Q: What does PET-OMat-S (machine-learned potential) give for Sn3Bi6Te11Se in Cm (remark: doubtful: it includes the strain energy of another functional's geometry)?
A: The formation energy is -0.3 eV/atom.

Q: What does r2SCAN give for Fr4Mg2TeSe3 in Cm?
A: The formation energy is -1.4 eV/atom.

Task: estimate the LDA result for CsICl6 in R-3.
Answer: formation energy -1.0 eV/atom

Task: estimate the mBEEF result for Mg4Rh2NiAu in R-3m (remark: doubtful: it includes the strain energy of another functional's geometry).
Answer: formation energy -0.6 eV/atom

Task: estimate the SevenNet-0 (machine-learned potential) result for Zr4HfSiN2 in P-6m2.
Answer: formation energy -1.0 eV/atom

Task: estimate the SevenNet-l3i5 (machine-learned potential) result for Nb3Cr in P63/mmc.
Answer: formation energy 0.2 eV/atom

Task: estimate the OFR2 result for HfWCN in P3m1 (remark: doubtful: it includes the strain energy of another functional's geometry).
Answer: formation energy -0.5 eV/atom

Q: What does HSE06 give for Bi3O4At in P4/mmm?
A: The formation energy is -1.1 eV/atom.